{"compound": "α-cristobalite SiO2(101) with a surface NH2 density of 4.9 nm⁻²", "system": "surface O atom (bonded to 2 Si, and to Hf of the adsorbate; 1.4 Å below the adsorbate-free surface's top heavy atom) beside intact adsorbed HfCl4, coverage 0.61 per nm²", "method": "r2SCAN ΔSCF on r2SCAN+rVV10 geometries", "remark": "its lab check passed, but had no case like this; one of several forms of this termination; the surface is metastable, as it has a lower form", "O 1s BE (vs. E_vac of the adsorbate-free surface, one-point calibration to experiment) [eV]": 537.10, "oxygen 1s core-electron binding energy shift (ΔCEBE) from the same level in the substrate [eV]": 0.75, "initial-state term of ΔEB(O 1s) relative to the substrate line [eV]": 1.06, "final-state (screening) contribution to the O 1s binding energy shift from the substrate line [eV]": -0.31}